| Crystal | Space group | System | Method | Remark | Highest-frequency Γ mode without LO–TO splitting [cm^-1] |
|---|---|---|---|---|---|
| HfTaNb | P3m1 | - | DFT (r2SCAN) | without LO-TO splitting | 144 |
| tetragonal TiSnN2H2 | #99 | - | MACE-MPA-0 (machine-learned potential) | without LO-TO splitting | 1017 |
| orthorhombic Ca-Mg-La-Ir compound CaMg3La2Ir4 | #21 | - | MACE-MPA-0 (machine-learned potential) | without LO-TO splitting | 319 |
| cubic cesium tin fluoride (Cs2SnF6) | #225 | - | DFT (LDA) | without LO-TO splitting | 553 |
| triclinic C14H4Br6N4 | #2 | - | HSE06+D3(BJ) | without LO-TO splitting | 3220 |
| rhombohedral Co-Ni-Cu compound Co4NiCu3 | #166 | - | EAM (force field) | without LO-TO splitting | 308 |
| tetragonal V-Pd-Cu compound V2PdCu | #123 | - | PET-OMat-S (machine-learned potential) | without LO-TO splitting | 248 |
| orthorhombic Zn3STe2 | #21 | - | DFT-PBEsol | without LO-TO splitting | 258 |
| cubic Mg-Er-Ni compound MgErNi4 | #216 | - | PET-OMat-S (machine-learned potential) | without LO-TO splitting | 310 |
| PtPd4Cu3 | Pmmm | - | DFT-PBEsol | without LO-TO splitting | 238 |
| orthorhombic gallium aluminum arsenide (GaAl5As6) | #25 | +1.2% biaxial strain parallel to (001) | DFT-PBEsol | without LO-TO splitting | 370 |
| orthorhombic Cr-Ni compound Cr3Ni | #65 | - | DFT-PBEsol | without LO-TO splitting | 346 |
| ZrScZn4 | P63mc | - | PET-OMAD-S (machine-learned potential) | without LO-TO splitting | 260 |
| PbAl2HfO6 | Amm2 | - | SevenNet-l3i5 (machine-learned potential) | without LO-TO splitting | 757 |
| Cd2Hg2ZnTe5 | I-4m2 | - | AM05 | without LO-TO splitting | 178 |
| Mn5NiCu4 | P3m1 | - | SevenNet-0 (machine-learned potential) | not the ground state; without LO-TO splitting | 294 |
| hexagonal iron boride (FeB2) | #191 | same cell size and shape as TaB2 | BLYP | without LO-TO splitting | 499 |
| trigonal molybdenum manganese gallium carbide (MoMnGaC) | #164 | - | DFT-PBEsol | without LO-TO splitting | 684 |
| orthorhombic Cd3Sn2SeTe4 | #44 | - | PET-MAD-S 1.6 (machine-learned potential) | without LO-TO splitting | 133 |
| In7N2P5 | I-4m2 | - | PET-OMat-S (machine-learned potential) | without LO-TO splitting | 417 |
| tetragonal Ti2SiPTe2 | #115 | - | HSE06+D3(BJ) | without LO-TO splitting | 422 |
| Fe7Ni | Pmmm | - | EAM (force field) | without LO-TO splitting | 373 |
| InAl2 | P-3m1 | - | PET-MAD-S 1.6 (machine-learned potential) | without LO-TO splitting | 299 |
| Pd8Tl | I4/mmm | - | MACE-MPA-0 (machine-learned potential) | without LO-TO splitting | 170 |
| triclinic C14N2H6SeS | #1 | at 1.5 GPa | r2SCAN+D3(BJ) | without LO-TO splitting | 3235 |
| inverse perovskite LiSrH3 | - | - | DFT-PBEsol | without LO-TO splitting | 1089 |
| C2Cl16Si6 | P-1 | at 4.5 GPa | rVV10 | without LO-TO splitting | 871 |
| orthorhombic Ta-Nb compound TaNb7 | #71 | - | DFT-PBEsol | without LO-TO splitting | 215 |
| Zr2CoN2 | I4/mmm | - | MACE-MPA-0 (machine-learned potential) | without LO-TO splitting | 509 |
| trigonal Al-Sc-Pt-Ga compound AlScPt2Ga2 | #164 | - | PET-MAD-S 1.6 (machine-learned potential) | without LO-TO splitting | 302 |
| ZnIn2SnO6 | R3 | - | MACE-MPA-0 (machine-learned potential) | without LO-TO splitting | 595 |
| tetragonal tin titanium selenide (SnTiSe4) | #112 | - | SevenNet-l3i5 (machine-learned potential) | without LO-TO splitting | 327 |